{"compound": "(0 1 0)-oriented MgBeSe2 surface", "space_group": "Cm, no. 8", "system": "5.8 Å film", "method": "HISS", "ionization energy [eV]": 6.85}